First-principles data

crystal, space group, functional, result
AgMg(SO4)2, C2/m, r²SCAN, largest sphere-integrated spin magnetisation 0.46 Bohr magnetons
MgCr4S8, R-3m, r²SCAN, bulk modulus B_0 60 GPa
Sc4Ni2Pt, R-3m, r²SCAN, volume 18.0 Å3/atom
CaLa2SbN, P4/mmm, r2SCAN+rVV10, "ε″ (interband, 0.5 eV) 27; ε″ (interband, 0.75 eV) 21; ε″ (interband, 1 eV) 11; ε″ (interband, 1.25 eV) 9.1; ε″ (interband, 1.5 eV) 6.0; ε″ (interband, 2 eV) 2.2"
CaAlF5, P2_1/c, r2SCAN shifted to the HSE06 gap, direct absorption edge (α = 1 μm⁻¹) 10.15 eV; computed absorption edge offset above E_g 0.51 eV; direct absorption edge (α = 10 μm⁻¹) 10.88 eV; α_dir(589 nm) 0.00 per μm; ideal solar conversion efficiency of a 0.5 micron thick PV cell without phonon-assisted absorption 0.0 %
KCr3S5, C2/m, r²SCAN, splitting between the top valence band and the next same-spin band 0.00 eV
AgZnSn, C2/m, r²SCAN, NN Zn–Zn separation 2.63 Å; NN Ag–Ag separation 2.76 Å; closest Zn–Sn contact distance 2.85 Å
Mg2ZnGa, Amm2, r²SCAN, computed bandgap energy 0.00 eV
Ba2Cu4Te4O11Cl4, P-1, r²SCAN, splitting between the top valence band and the next same-spin band 0.02 eV
YAuBi2, I4/mmm, r2SCAN+rVV10, occupation n_6p per Bi atom 3.4; occupied Bi 6p band centre relative to E_F -3.02 eV
FrMn(SeO4)2, C2/m, HSE06, maximum absolute site-projected moment within Mn spheres 3.39 Bohr magnetons
La6Ir3Sb, P2_1/m, r²SCAN, avg. Bader vol. (La) 25.8 Å3; avg. Bader vol. (Ir) 35.7 Å3; avg. Bader vol. (Sb) 44.1 Å3